Computed values

zinc-blende ZnSe in F-43m, Al on Zn's site next to In on Zn's site, charge 0, Cs symmetry | RPBE at r2SCAN's lattice | average Al–Se bond length (3 bonds of the defect Al, 64-site supercell, single k-point): 2.447 angstrom